First-principles data

GAM run on Rb2Zn2AsSb (P-6m2) finished: cell volume per atom = 34.2 Å³/atom
HSE06+BSE run on ordered Hf0.5Zr0.5Br4 (P2) finished: lowest direct exciton binding energy = 1.753 eV, energy of the first bright exciton = 3.122 eV
PBEsol run on MgBeGe2As4 (I-4) finished: calculated min. direct gap = 0.698 eV
AM05 run on MgHfNi2 (Fm-3m) finished: elastic stiffness c44 = 72.74 GPa, Poisson's ratio (Hill) = 0.312, vL (polycrystal) = 4.833 km/s, transverse sound velocity vt of the polycrystalline aggregate = 2.524 km/s, θD from elastic constants = 345.3 K
rVV10 run on ReWSe3Te (P3m1) finished: heat of formation = -0.14 eV atom⁻¹
PBEsol run on Hf2ZrCu (P4/mmm) finished: cell volume per atom = 19.1 Å³/atom
PBEsol run on K2CdTe2 (Ibam) finished: bulk modulus K = 17 GPa
PBEsol run on Ga2Se3 (I41md), +2.4% biaxial strain in the (001) plane, other dimensions held (remark: without LO-TO splitting) finished: highest Γ-point phonon frequency = 292 1/cm